According to ωB97X-D3(BJ), the gas-phase insertion pathway from HfI4 + GeH2 to Hf(GeH2I)I3 has an internuclear separation of the reacting Hf–I bond in the first reactant of 2.64 Å, a Mayer bond order of the reacting Hf-I bond in the first reactant of 1.26 and a Hf Hirshfeld charge (first reactant) of 0.39 e.